Calculated properties

Q: What does RPBE give for a slab cut parallel to the (112̄0) plane of PtCu (thickness ≈ 10 Å, indexed as {110} in the underlying cubic cell, Ni substituted for the outermost Cu)?
A: The density of states within about 0.2 eV of the Fermi level is 0.833 states/eV per atom, the spin polarisation near the Fermi level is -39.14 % and the largest spin moment on one atom is 0.812 μB.